a-InGaZnO (In:Ga:Zn = 1:4:1), O atom (of a hydroxyl; neighbours Ga at 1.89 Å (which has 3 O), In at 2.22 Å (6 O); H at 0.983 Å; 0.98 Å from the defect) at an O vacancy holding two H (charge +2; as one H on metal and a hydroxyl; the missing O was bonded to 3 Ga; nearest metals Ga at 1.5 Å, Zn at 2.9 Å, Ga at 3.0 Å, Ga at 3.0 Å and Ga at 3.0 Å) by LAK on r2SCAN geometries (remark: such values missed their lab check; a learned potential made the glass; includes a lasting rearrangement of the glass; the sign means little, as η is near 1) => quadrupole coupling C_Q of ¹⁷O -4.67 MHz, field-gradient asymmetry η 0.96
ferroelectric orthorhombic HfO₂, Ti on the Hf site next to N on the O site, charge 0, spin 1/2, on the O site with 3 Hf at a mean 2.10 Å, about C1 symmetry, nucleus: O with 3 Hf at 2.11 to 2.21 Å and 1 Ti at 2.28 Å, 2.68 Å from the atom with the most spin by r2SCAN on HSE06 geometries (remark: this charge is never the stable one; the electron may be partly the host's own) => quadrupole coupling eQVzz/h of ¹⁷O -2.13 MHz, net spin on the atom (in its Voronoi cell) 0.039 electrons
a-InGaZnO (In:Ga:Zn = 3:1:1), undefected by LAK on r2SCAN geometries (remark: such values missed their lab check; a learned potential made the glass) => mean size of the quadrupole coupling C_Q of ⁶⁷Zn (highest of 8 quenched samples) 25.7 MHz, scatter (1σ) of the mean size of the quadrupole coupling C_Q of ⁶⁷Zn (over 8 quenched samples) 2.1 MHz, mean size of the quadrupole coupling C_Q of ⁷¹Ga (mean over 8 quenched samples) 17.0 MHz, mean size of the quadrupole coupling C_Q of ⁷¹Ga (lowest of 8 quenched samples) 15.5 MHz, mean size of the quadrupole coupling C_Q of ⁷¹Ga (highest of 8 quenched samples) 20.0 MHz, scatter (1σ) of the mean size of the quadrupole coupling C_Q of ⁷¹Ga (over 8 quenched samples) 1.5 MHz
m-ZrO₂, Ge on the Zr site next to Ca on the Zr site, most stable geometry for each charge state by DFT-r2SCAN (remark: not checked against measurements) => relaxation volume (charge -2, Fermi level at the valence band top) 6.6 Å³, relaxation volume (charge -2, Fermi level at the conduction band bottom) 6.3 Å³, slope of the formation energy with tensile biaxial strain in the (001) plane (charge -2, Fermi level at the valence band top) -19 meV/%, slope of the formation energy with tensile strain under uniaxial stress along [100] (charge -2, Fermi level at the valence band top) -112 meV/%
inward diffusion of H at the Ti(0001) surface, 1.9 H atoms/nm², from its most stable site up to 2.15 Å deep to that 2.15 to 4.3 Å deep, no tunneling by r2SCAN+rVV10 + harmonic transition-state theory on rescaled rev-vdW-DF2 geometries and vibrations (remark: the same calculation in rev-vdW-DF2 missed its lab check; magnetic, but relaxed without spin) => log10 of the rate constant in s⁻¹ (200 °C) 7.4, log10 of the rate constant in s⁻¹ (300 °C) 8.4, log10 of the rate constant in s⁻¹ (400 °C) 9.1
W-site Zr in amorphous Ru₄₆W₂₈N₂₆, averaged over sites by DFT-r2SCAN (remark: not checked against measurements; a learned potential made the glass; only 2 sites gave a value; sites were chosen for an easy hop of the host's atom) => binding energy to a neighbouring W vacancy (positive if they attract) -0.10 eV, barrier to hop into a neighbouring W vacancy 0.66 eV, activation energy of the vacancy hop relative to W's own (barrier difference less binding) -0.54 eV
fluorine diffusion along the Σ=5 (001) twist boundary of face-centred cubic Ir by DFT-r2SCAN (remark: this method missed its lab check) => segregation energy from its most stable site in bulk Ir (negative if bound) -1.60 eV
bare α-quartz SiO2(0001), closed by siloxane bridges, band of the antisymmetric Si-O stretch of O bonded to two Si (one mode per cell) at the reacting site after the step SiMe3(NMe2) → SiMe3* + NMe2*, 1.4 nm² cell by DFT-PBEsol (remark: not checked against measurements; the product may have lower forms) => infrared intensity (per cell, field normal to the surface) 180 km/mol
bare Si(100), with buckled dimers (p(2×2)), Mo atom (bonded to 2 O and 2 Cl) of intact adsorbed MoO2Cl2, coverage 0.85 per nm² by r2SCAN+rVV10 (remark: at best metastable, as a reacted form is lower) => shortest bond length Mo-O 1.83 Å, longest bond length Mo-O 1.89 Å, shortest bond length Mo-Cl 2.25 Å, longest bond length Mo-Cl 2.54 Å, height above the adsorbate-free surface's top heavy atom 1.5 Å
gas-phase dissociation ScCl2(NHtBu) → ScCl2 + NHtBu by CCSD(T)//ωB97X-D3(BJ) (remark: not checked against measurements) => bond dissociation energy at 0 K 4.61 eV
amorphous In-Zn-O with In:Zn = 1:3, O atom (bonded to 1 In and 3 Zn; 3.09 Å from the defect) at two interstitial H from a split H2 (charge 0; as one H on metal and a hydroxyl; the metals nearest to either H are Zn at 1.6 Å, Zn at 1.7 Å, Zn at 2.5 Å, Zn at 2.5 Å and In at 2.7 Å) by HSE06 on r2SCAN geometries (remark: such values missed their lab check; a learned potential made the glass; includes a lasting rearrangement of the glass) => quadrupole coupling C_Q of ¹⁷O -2.28 MHz
bare anatase TiO2(101), ordered monolayer of the carboxylic acid C7H5F9O2 (R-COOH → RCOO* + H*, R = 1H,1H,2H,2H-perfluorohexyl, H* on a surface anion), 2.07 molecules per nm², 2 per cell by optB88-vdW on rev-vdW-DF2 geometries (remark: this kind of calculation missed its lab check; such changes were mostly too negative) => change in work function on coating (the step in the vacuum level, with no band bending) -0.45 eV
intermetallic CuAl₂ (I4/mcm, tetragonal), unsupported 0.8-nm-thick nanosheet with (100) faces, made, 8 atomic layers, Al termination on both faces, as-cut d12 = 1.09 Å to the subsurface Al layer, ordered N overlayer on the top face, coverage 3.5 atoms nm⁻², T = 300 K, I ∥ [010] by DFT-r2SCAN (remark: not checked against measurements; partly reconstructed from the ideal cut) => ballistic conductance per width (Fermi level shifted by -0.2 eV) 5.01 G₀/nm, ballistic conductance per width (Fermi level shifted by -0.1 eV) 5.62 G₀/nm, ballistic conductance per width (Fermi level shifted by +0.1 eV) 5.23 G₀/nm, ballistic conductance per width (Fermi level shifted by +0.2 eV) 4.77 G₀/nm
4H-SiC, interstitial F atom next to S on the C site, 4H polytype, charge +1, Cs symmetry, local vibrational mode: the only one found about its light atoms, mostly of atoms other than the defect's F, in a phonon gap by PBEsol at r2SCAN's lattice (remark: its lab check passed, but had no case like this; further local modes may be missing) => harmonic wavenumber 704 cm-1
shorted metal/ZnO/metal structure ((0001)-oriented wurtzite film, Hf(0001) electrodes), 8 cation planes thick, hcp Hf strained to fit the film, single domain, planes counted from the interface that the polarization points away from by r2SCAN+rVV10 (remark: not checked against measurements; an interface reacted) => out-of-plane polar cation-anion offset in cation plane 1 3.21 Å, out-of-plane polar cation-anion offset in cation plane 2 0.62 Å, out-of-plane polar cation-anion offset in cation plane 3 0.63 Å, out-of-plane polar cation-anion offset in cation plane 4 0.63 Å, out-of-plane polar cation-anion offset in cation plane 5 0.63 Å, out-of-plane polar cation-anion offset in cation plane 6 0.63 Å
Al₂O₃ on the As-terminated In₀.₅Ga₀.₅As(001) surface, O atom (bonded to 1 H at 0.96 Å and 2 Al at 1.76 to 1.98 Å; bonded to the added H; 1.3 Å into the amorphous Al2O3 from the interface) at interstitial H (charge +1; 0.3 Å into the amorphous Al2O3 from the interface) in a stack by HSE06 ΔSCF (remark: atoms' shifts narrowly missed their lab check; one small model of the interface; the alloy is an ordered stand-in; includes a wider rearrangement of the stack) => core-level O 1s binding-energy shift (relative to the same atom without the defect) 1.85 eV
O + Ga(CH₃)₃ → OH + Ga(CH₂)(CH₃)₂ (abstraction, gas phase) by PBE0-D3(BJ)//ωB97X-D3(BJ) => reaction enthalpy at 298 K -19.4 kJ/mol
BPSG with an atomic ratio B:P:Si = 3:2:14 (modeled as Si₂₈B₆P₄O₇₅), reaction Si-O + CH3OH → Si-OCH3 + H-O of one molecule with one Si-O bond, attack on Si bonded to 4 O, cleaving one typical 1.6 Å bond to O that bridges 2 Si at 138° by PBE0-D3(BJ) on r2SCAN+rVV10 geometries (remark: barely checked against measurements; the glass is a bond-switching model; probably about 0.2 eV too low, to judge by coupled cluster on molecules; a higher saddle may lie on the way) => transition-state energy (relative to the free gas and the empty glass) 1.86 eV, activation barrier (from the molecule's lowest state beside the bond) 1.62 eV
N_O defect near the interface between amorphous HfO₂ and the amorphous In₂O₃ beneath it, 5.5 Å into the a-In₂O₃ from interface 1 by DFT-HSE06 (remark: one site in one model; one charge is only metastable; includes a wider rearrangement of the stack; an unsure charge correction; this method missed its lab check) => transition level above valence band of amorphous In2O3 (+5/+4) 3.12 eV
reaction C2H2* → 2 CH* on Ru/Si-terminated CsCl-type RuSi(110) precovered with 14.4 Si per nm², A = 0.97 nm² by r2SCAN+rVV10//rev-vdW-DF2 (remark: the same calculation in rev-vdW-DF2 missed its lab check on clean surfaces' barriers; the surface itself rearranges; an adsorbed state may be short-lived; the barrier may be too high, as the path starts above the reactants' lowest state) => activation barrier from the adsorbed reactant 1.90 eV, reverse activation barrier from the separately adsorbed products 2.87 eV
*Ta(NH₃)I₅ → *Ta(NH₂)(HI)I₄ on ε-TaN(10-11) (N-terminated) by RPBE//rev-vdW-DF2 (remark: this method puts whole depositions too far uphill) => reaction energy (each species adsorbed separately) 1.37 eV
amorphous In-Ga-Zn oxide (In:Ga:Zn = 2:2:1), In atom (bonded to 5 O; 2.80 Å from the defect) at interstitial H (charge -1; as a hydroxyl; nearest metals In at 2.6 Å, Ga at 2.7 Å, In at 2.8 Å, Ga at 2.8 Å and In at 2.8 Å) by LAK on r2SCAN geometries (remark: such values missed their lab check, which had only other elements; a learned potential made the glass; metals trap two of the electrons, and in HSE06 such forms are almost never as stable as charge +1; includes a lasting rearrangement of the glass) => quadrupole coupling C_Q of ¹¹⁵In 176 MHz
BH₂I(a) → BHI(a) + H(a) on the Mo(111) facet by harmonic transition-state theory on optB88-vdW//rev-vdW-DF2 (remark: the same calculation in rev-vdW-DF2 missed its lab check on barriers; the path may rise further; only an estimate, as no saddle converged; a reactant or product has no intact minimum; further bonds break past the saddle) => log10 of the forward rate constant in s⁻¹ (200 °C) 12.2, log10 of the forward rate constant in s⁻¹ (300 °C) 12.3, log10 of the forward rate constant in s⁻¹ (400 °C) 12.3, log10 of the reaction probability per collision from the gas (300 °C) 0.0
amorphous Ga-Zn-O with Ga:Zn = 5:1, O atom (bonded to 3 Ga; 2.65 Å from the defect) at an O vacancy holding one H (charge +1; as H on metal; the missing O was bonded to 2 Ga and 1 Zn; nearest metals Ga at 2.0 Å, Ga at 2.0 Å, Zn at 2.6 Å, Ga at 3.1 Å and Ga at 3.3 Å) by DFT-r2SCAN (remark: not checked against measurements; a learned potential made the glass; without the cell's charged background, about 0.2 eV higher per unit of positive charge; with the core hole its sign may differ) => initial-state O 1s binding-energy shift (relative to its element's mean in the defect-free film) 1.13 eV, initial-state O 1s binding-energy shift (relative to the same atom without the defect) 0.24 eV